Simulation summary

Calculations on orthorhombic Pb$_2$SnSSe$_2$ (#44) with LAK (remark: doubtful: it includes the strain energy of another functional's geometry) yield an E$_f$ of -0.58 eV/atom.